Li$_2$BaCd$_2$Ge$_2$ (R$\bar{3}$m), under uniaxial strain of +2% in the [1$\bar{1}$00] direction, other dimensions fixed by CHGNet 0.3.0 (machine-learned potential) → energy relative to the unstrained cell 1.432 meV/atom, uniaxial stress, positive in tension 1.003 GPa
NbW (Amm2), uniaxial [001] strain of +0.8% by MACE-MPA-0 (machine-learned potential) → energy relative to the unstrained cell 0.628 meV/atom, uniaxial stress, positive in tension 1.489 GPa
Bi$_2$CN$_2$O$_2$ (P$\bar{3}$m1), +2.4% equibiaxial strain in (10$\bar{1}$0), other strain components zero by PBEsol → energy relative to the unstrained cell 12.03 meV/atom, mean in-plane stress, positive in tension 5.248 GPa
CaMn$_2$Sb$_2$ (P$\bar{3}$m1), (0001) in-plane biaxial strain of +2% by PET-OMat-S (machine-learned potential) (remark: not the ground state; doubtful: it relaxed to a cell whose proportions differ from the given one's by over 8%) → energy relative to the unstrained cell 4.397 meV/atom, mean in-plane stress, positive in tension 1.364 GPa
Co$_5$Ge$_3$ (Cmmm), +2.4% equibiaxial strain in (010), other strain components zero by PET-OMat-S (machine-learned potential) → energy relative to the unstrained cell 16.88 meV/atom, mean in-plane stress, positive in tension 9.050 GPa
VCo3 (Pm-3m), +2.4% biaxial strain in the (001) plane by PET-OMat-S (machine-learned potential) → energy relative to the unstrained cell 11.44 meV/atom, mean in-plane stress, positive in tension 6.641 GPa
MgPb$_3$Sn$_2$Se$_6$ (P3m1), uniaxial [11$\bar{2}$0] strain of +1% by r2SCAN → energy relative to the unstrained cell 0.505 meV/atom, uniaxial stress, positive in tension 0.601 GPa
MnFeRhGe (F$\bar{4}$3m), -2.4% equibiaxial strain in (111), other strain components zero by PET-OMat-S (machine-learned potential) → energy relative to the unstrained cell 22.36 meV/atom, mean in-plane stress, positive in tension -12.76 GPa
SrMg4O5 (C2/m), +4.5% biaxial strain in the (001) plane by PET-OMat-S (machine-learned potential) → energy relative to the unstrained cell 24.89 meV/atom, mean in-plane stress, positive in tension 7.096 GPa
RbKCdO$_2$ (I4mm), (001) in-plane biaxial strain of +3% by MACE-MPA-0+D3(BJ) (machine-learned potential) → energy relative to the unstrained cell 5.364 meV/atom, mean in-plane stress, positive in tension 1.128 GPa
SrGe2I6 (C2/m), +2% biaxial strain in the (001) plane by rev-vdW-DF2 → energy relative to the unstrained cell 2.186 meV/atom, mean in-plane stress, positive in tension 0.460 GPa
BaMgAg$_2$V$_2$O$_8$ (P$\bar{3}$), under uniaxial strain of +1.6% in the [0001] direction, other dimensions fixed by r2SCAN → energy relative to the unstrained cell 1.018 meV/atom, uniaxial stress, positive in tension 1.881 GPa